LDA run on NiSi2 on Si, type B, Pt first, doped to 2 × 10²⁰ cm⁻³ finished: electron SBH = 0.349 eV, work of separation W_sep = 2.39 J m-2, E_F depth into the slab bands = 0.00 eV, log10 of the n-type specific contact resistivity = -8.82 Ω cm², log10 of the p-type contact resistance-area product = -8.88 Ω cm²
PBE run on CoSi2-contacted silicon with a type-B interface and 1/3 B occupancy of plane 0 at a doping level of 2×10²⁰/cm³ finished: electron SBH = 0.479 eV, work of separation W_sep = 2.88 J m-2, E_F depth into the slab bands = 0.00 eV, log10 of the p-type contact resistance-area product = -8.91 Ω cm²